- Cu$_2$SiO$_3$ (C2, #5): r²SCAN volume 12 Å³/atom
- MgMnTa2Se6 (P1): r2SCAN+rVV10 volume 22 Å³/atom
- K2RuO2 (I4/mmm): r²SCAN volume 22 Å³/atom
- Mn$_{23}$Ni$_7$O$_{40}$ (P$\bar{1}$, #2): r2SCAN+U volume 11 Å³/atom
- NiPd5 (P-6m2): r²SCAN volume 14 Å³/atom
- Ba$_2$Cs$_2$Te$_3$ (I4/mmm, #139): r²SCAN volume 57 Å³/atom
- AlMnBeBO$_6$ (P2$_1$/c, #14): HSE06 volume 8 Å³/atom
- SrCdAlF7 (Pccn): r²SCAN volume 13 Å³/atom
- AlMn$_3$YB (Amm2, #38): r²SCAN volume 15 Å³/atom
- SnMnCu$_2$O$_4$ (C2/m, #12): r2SCAN+U volume 13 Å³/atom
- AgMn$_5$As$_2$ (P2/c, #13): r2SCAN+rVV10 volume 15 Å³/atom
- InNiC (Pm, #6): r²SCAN volume 15 Å³/atom
- Mn$_2$Mg$_3$N$_4$ (P1, #1): r²SCAN volume 10 Å³/atom
- Al$_4$AcLa$_3$O$_{12}$ (I4/mmm, #139): HSE06 volume 11 Å³/atom
- Hf$_2$PS$_2$ (P6$_3$/mmc, #194): r2SCAN+rVV10 volume 21 Å³/atom
- MnMo (Pm$\bar{3}$m, #221): r²SCAN volume 14 Å³/atom